clean Cu(111), reaction Si(nPr)(OMe)3 → Si(nPr)(OMe)2* + OMe* (Si(nPr)(OMe)3 = trimethoxy(propyl)silane), simulation cell cross-section 1.48 nm² / r2SCAN+rVV10 (remark: this method missed its lab check on barriers) / energy barrier with respect to the adsorbed state 1.16 eV / ΔE‡ relative to the separated reactants -0.12 eV
otherwise H-passivated Ge(110) surface, reaction SiH3Cl(g) → SiH2Cl* + H* (dissociative adsorption) at two bonded surface atoms (bare Ge and bare Ge), periodic surface cell, 1.36 nm² / HSE06-D3(BJ)//r2SCAN+rVV10 with a ωB97M-V cluster correction (remark: r2SCAN+rVV10 missed its lab check on barriers) / activation energy with respect to the adsorbed reactant 0.76 eV / ΔE_TS with reactants at infinite separation as reference 0.34 eV / reverse barrier 2.12 eV / maximum uphill energy along the reaction pathway, from any state to any later one 0.76 eV